Formula; Symmetry; Functional; Plasma energy ħω_p [eV]; RMS Fermi velocity [×10⁵ m/s]; Figure of merit ρ0λ [×10⁻¹⁶ Ω m²]; Minimum plasma energy ħω_p [eV]; max. plasma freq. [eV]; Product of resistivity and electron mean free path along the most favourable axis [×10⁻¹⁶ Ω m²]
orthorhombic NiPd14Pt; Amm2; DFT (r2SCAN); 4.54; 3.17; 10.1; 3.85; 4.94; 8.96